* gas-phase dissociative ionization e⁻ + PdCl2(tmeda) → PdCl(tmeda)⁺ + Cl + 2 e⁻, tmeda: tetramethylethylenediamine: B2GP-PLYP-D3(BJ)//ωB97X-D3(BJ) (remark: not checked against measurements) thermochemical onset at 0 K 9.64 eV
* the gas-phase ion-pair formation e⁻ + Si(NMe2)3(OH) → Si(NMe2)2(OH)⁻ + NMe2⁺ (rearranged) + e⁻: PBE0-D3(BJ)//ωB97X-D3(BJ) (remark: not checked against measurements) thermochemical onset at 0 K 8.97 eV